Simulation summary

| Compound | Case | Theory | Remark | Reverse barrier [eV] |
|---|---|---|---|---|
| regular Si-Ge bond near the interface of SiO2 on Ge(001) | 0.2 Å into the amorphous SiO2 from interface 2, total charge 0, reaction: Si-Ge + HF → Si-F + H-Ge | r²SCAN | one path at one site in one model; an end point may not be fully relaxed; not checked against measurements | 1.76 |
| β-Si3N4(0001) with 6.0 NH2 and 6.0 NH per nm² | etch step (*N)2ZrF2 + HF(g) → (*N)ZrF3 + *NH (HF breaking the Zr-N back bond; once the site has reacted with 1 HF; Zr in place of the reacting Si atom; the site also has a dative bond to *NH; the site also has a dative bond to *NH2), 1.50 nm² cell | RPBE//r2SCAN+rVV10 | r2SCAN+rVV10 missed its lab check on barriers; a higher saddle may lie on the way; the saddle covers only a later part of the step; the saddle covers only part of the step; the saddle may be that of another motion | 0.82 |